First-principles data

γ-lithium tetrathiophosphate was studied in r²SCAN, where its electron effective mass equals 0.85 electron masses.
TiMoN₂ [Pmm2] was studied in PBEsol (remark: without LO-TO splitting), where its highest zone-center phonon equals 629 cm⁻¹.
ZrHf₂TaSi₈ [C222] (at the lattice parameters of ZrTi₂TaSi₈) was studied in PBE, where its density of states within about 0.4 eV of the Fermi level equals 0.241 states/eV per atom.
ordered W₀.₅Mo₀.₅S₀.₇₅Te₁.₂₅ [Pm] ((001) biaxial strain, ε = -1.2%) was studied in rev-vdW-DF2, where its lattice constant a equals 5.791 Å, its lattice constant b equals 3.347 Å, its lattice constant c equals 13.66 Å, its density equals 8.112 g/cm³, its mean distance to the nearest neighbour equals 2.595 Å and its shortest distance from Te to its first shell of neighbours equals 2.698 Å.
ordered In₀.₅Ga₀.₅Te [P6₃mc] was studied in RPBE+D3, where its computed band gap equals 0.18 eV.
Co₂Ni₃Cu₃ [P4mm] ((110) biaxial strain, ε = -1%) was studied in PBEsol, where its lattice constant a equals 2.476 Å, its lattice constant c equals 13.90 Å, its density equals 9.448 g/cm³, its mean distance to the nearest neighbour equals 2.428 Å, its shortest distance from Ni to its first shell of neighbours equals 2.409 Å and its longest distance from Ni to its first shell of neighbours equals 2.496 Å.
ordered W₀.₆Mo₀.₄ [Fmmm] ((001) biaxial strain, ε = -3%) was studied in PBEsol (remark: doubtful), where its energy relative to the unstrained cell equals 50.90 meV/atom.
EuCdZnP2 [P3m1] was studied in r²SCAN (remark: doubtful), where its density of states within about 0.2 eV of the Fermi level equals 0.194 states/eV per atom and its spin polarisation near the Fermi level equals 95.53 %.